## Y2CS (space group R-3m)
HSE06, on the structure from r2SCAN results
electronic permittivity in HSE06: 11.36

## NaClO2 (space group C2/c)
HSE06, on the structure from r2SCAN results
electronic permittivity in HSE06: 2.44

## NaSbBr2F2 (space group P-1)
HSE06, on the structure from r2SCAN results
electronic permittivity in HSE06: 3.47

## ordered Na0.25Li0.75BO2 (space group P1, triclinic)
HSE06, on the structure from r2SCAN results
electronic permittivity in HSE06: 2.33

## Li2Si2O5 (space group Ccc2)
HSE06, on the structure from r2SCAN+rVV10 results
electronic permittivity in HSE06: 2.37

## beta-gallium oxyhydroxide (space group Pmn2_1, orthorhombic)
HSE06, on the structure from r2SCAN+D4 results
electronic permittivity in HSE06: 3.53

## Cs2KLuF6 (space group Fm-3m)
HSE06, on the structure from r2SCAN results
electronic permittivity in HSE06: 2.11

## Sr(SCN)2 (space group C2/m)
HSE06, on the structure from r2SCAN results
electronic permittivity in HSE06: 3.12

## xenotime-type lutetium arsenate
HSE06, on the structure from r2SCAN results
electronic permittivity in HSE06: 3.27

## TlReO4 (space group Cmc21)
HSE06, on the structure from r2SCAN results
electronic permittivity in HSE06: 3.20

## C2 O2 Rb1 (space group C2/m, monoclinic)
HSE06, on the structure from r2SCAN results
electronic permittivity in HSE06: 2.57

## lithium hexafluorophosphate (space group R-3, rhombohedral)
HSE06, on the structure from r2SCAN+rVV10 results
electronic permittivity in HSE06: 1.68